DFT results

r²SCAN-D4//ωB97X-D3(BJ) predicts that gaseous ScCp2⁻ (triplet, anion of: bis(cyclopentadienyl)scandium) (remark: the singlet is spin-contaminated, so the true gap is probably about twice this; a ground state's spin is unsure; more diffuse functions might bind the anion more; the ion is at best metastable) has an E(singlet) − E(triplet) of 0.09 eV. ωB97M-V//ωB97X-D3(BJ) gives gaseous MoO2Me⁻ (triplet, anion of: methyldioxomolybdenum) (remark: the singlet is spin-contaminated, so the true gap may differ much; a ground state's spin is unsure) an E(singlet) − E(triplet) of 0.12 eV.